First-principles data

* low-density amorphous structure of InGaZnO4 at 5.53 grams per cubic centimetre, O atom (bonded to 3 In and 1 Ga; 3.65 Å from the defect) at an O vacancy (charge 0; the missing O was bonded to 3 In and 1 Ga; nearest metals In at 1.5 Å, Ga at 1.8 Å, In at 2.6 Å, In at 2.7 Å and Ga at 3.2 Å): HSE06 on r2SCAN geometries (remark: such values missed their lab check; a learned potential made the glass; includes a lasting rearrangement of the glass) quadrupole coupling C_Q of ¹⁷O 1.43 MHz